Calculated properties

[r²SCAN+U] Ca1 Fe2 O12 Si4 (space group C2, no. 5), (1 1 -1) surface plane, 0.5 Ca (out of CaO) termination above O and, on the other side, Ca₀.₅O (out of CaO) termination above Si: mean surface energy = 1.18 J/m², filled surface states above valence top = 0.62 eV, empty surface states below conduction bottom = 0.43 eV, mean tensile surface stress averaged over directions = -0.6 N/m
[DFT-r2SCAN] Cu1 Er1 Ge1 (space group P6₃mc, no. 186), (0001) surface plane, half a plane of Er termination above Cu and, on the other side, half a plane of Er termination above Ge: mean surface energy = 1.72 J/m², mean tensile surface stress averaged over directions = 1.2 N/m
[DFT-r2SCAN] Ti3TaAl2 (space group P-3m1), (0001) surface, ending in Al over Ti and, on the other side, ending in Ti over Al: mean surface energy = 2.14 J/m², mean tensile surface stress averaged over directions = 1.6 N/m
[DFT-r2SCAN] Co6 Ge6 Hf1 (space group P6/mmm, no. 191), (0001) surface plane, 2 Ge termination above Ge and, on the other side, Ge termination above 3 Co: mean surface energy = 1.91 J/m², mean tensile surface stress averaged over directions = 3.8 N/m
[DFT-r2SCAN] Mn1 Rh2 Sc1 (space group P4/mmm, no. 123), (1 0 0) surface plane, ScRh termination above MnRh and, on the other side, MnRh termination above ScRh: mean surface energy = 1.97 J/m², mean tensile surface stress averaged over directions = 1.5 N/m
[DFT-r2SCAN] Ca5Ag2Ga (space group I4/mcm), (110) surface, ending in 2 Ca over Ca2Ga2 and, on the other side, ending in Ag over Ca4Ag2: mean surface energy = 0.73 J/m², mean tensile surface stress averaged over directions = 0.3 N/m
[DFT-r2SCAN] Ba8 In8 O19 (space group Cm, no. 8), (0 1 0) surface plane, Ba termination above In₂O₄ and, on the other side, 3 Ba termination above 4 O: mean surface energy = 0.92 J/m², empty surface states below conduction bottom = 0.41 eV, mean tensile surface stress averaged over directions = 0.9 N/m
[DFT-r2SCAN] As2 Ni1 Y2 (space group P6₃/mmc, no. 194), (0001) surface plane, half a plane of Y termination above As and, on the other side, half a plane of Y termination above NiAs: mean surface energy = 1.76 J/m², mean tensile surface stress averaged over directions = -0.5 N/m